* Ba-Rh-Pt-Ga compound Ba2RhPtGa6 (space group R-3m): r2SCAN meta-GGA interband ε2 (0.5 eV) 48, interband ε2 (0.75 eV) 42, interband ε2 (1 eV) 31, interband ε2 (1.25 eV) 28, interband ε2 (1.5 eV) 28, interband ε2 (2 eV) 20
* Sc-Au-Zn compound ScAu2Zn4 (space group P42/mnm): r2SCAN meta-GGA width of hyperbolic range 0.00 eV, mean interband ε2 from 800 to 2500 nm 45